Simulation summary

r²SCAN predicts that AlGa9In2 [No. 123] has a nearest-neighbour Ga–Al distance of 2.72 Å, a nearest-neighbour spacing d(Ga–Ga) of 2.72 Å and a nearest-neighbour In–Ga distance of 3.00 Å.
r²SCAN predicts that MgCoGe [Pnma] has a principal EFG component Vzz at the Mg site of -1.15 ×10²¹ V/m², an EFG asymmetry parameter η at the Mg site of 0.23, an absolute value of the nuclear quadrupole coupling constant of magnesium of 5.55 MHz, a highest Mg NQR frequency of 1.65 MHz, a principal EFG component Vzz at the Co site of 2.43 ×10²¹ V/m² and an EFG asymmetry parameter η at the Co site of 0.39.
r2SCAN+rVV10 shifted to the HSE06 gap gives Cs2TlPaS4 [P2/m] a RI at 589 nm (28° from the c axis) of 2.29, a refractive index for 589 nm light polarised parallel to the b-axis of 2.46 and a RI at 589 nm (vibration direction 11° from a) of 2.62.
r²SCAN gives In5Zr [No. 8] an interband ε2 at 3 eV of 17 and an interband ε2 at 5 eV of 3.8.